Within r2SCAN meta-GGA, CsCl-type AuLu is found to have a bulk elastic modulus of 107 GPa. Within r2SCAN+rVV10, tetragonal Sc₂Sr₃O₅I₂ [I4/mmm, no. 139] is found to have a bulk elastic modulus of 47 GPa. Within r2SCAN meta-GGA, tetragonal RuLaSi₃ [I4mm, no. 107] is found to have a bulk elastic modulus of 120 GPa. Within r2SCAN meta-GGA, tetragonal Co₂CaB₂ [I4/mmm, no. 139] is found to have a bulk elastic modulus of 112 GPa. Within r2SCAN meta-GGA, LaB3O6 [P21] is found to have a bulk elastic modulus of 172 GPa. monoclinic Nb₃KO₈ [P2₁/m, no. 11] was studied in r2SCAN+rVV10, where its bulk elastic modulus equals 70 GPa. orthorhombic In₂AuMg₂ [Cmmm, no. 65] was studied in DFT (PBE), where its bulk elastic modulus equals 46 GPa. Within r2SCAN meta-GGA, orthorhombic V₂SiB₂ [Cmmm, no. 65] is found to have a bulk elastic modulus of 237 GPa. Within r2SCAN meta-GGA, tetragonal Ni₂Sr₃O₅Cl₂ [I4/mmm, no. 139] is found to have a bulk elastic modulus of 61 GPa. Within r2SCAN meta-GGA, rhombohedral Ga₂Os₅TaHf₂ [R3̄m, no. 166] is found to have a bulk elastic modulus of 257 GPa. cubic AlTiFe₂ [Fm3̄m, no. 225] was studied in r2SCAN meta-GGA, where its bulk elastic modulus equals 195 GPa. orthorhombic AuNiY₂ [Amm2, no. 38] (no spin) was studied in r2SCAN meta-GGA, where its bulk elastic modulus equals 87 GPa. tetragonal Mn₂NdBaO₆ [P4/mmm, no. 123] was studied in DFT (PBE), where its bulk elastic modulus equals 170 GPa. Within DFT (PBE), orthorhombic Ni₃Ca₂B₆ [Cmmm, no. 65] is found to have a bulk elastic modulus of 156 GPa. Within r2SCAN+rVV10, monoclinic Pb₂₉O₅₀ [Pm, no. 6] (no spin) is found to have a bulk elastic modulus of 29 GPa. Within r2SCAN meta-GGA, β-BiF₃ is found to have a bulk elastic modulus of 62 GPa.